A Ga atom (neighbours O at 1.86, 1.86 and 1.89 Å; nearest metal Zn at 3.18 Å; 1.78 Å from the defect) with the most spin in its sphere at an O vacancy (charge +1; the missing O was bonded to 2 In and 1 Ga; nearest metals Ga at 1.8 Å, In at 2.4 Å, In at 3.0 Å, Zn at 3.1 Å and In at 3.4 Å) in low-density a-InGaZnO$_4$ model with ρ = 5.53 g·cm⁻³ was studied in r2SCAN (remark: a learned potential made the glass; it may ionize in a larger cell; this form is never the stable one in HSE06), where its local s spin magnetization inside the PAW sphere equals 0.119 electrons, its on-site p spin magnetisation within the PAW radius equals 0.096 electrons and its d contribution to the atomic spin moment inside the PAW sphere equals 0.008 electrons.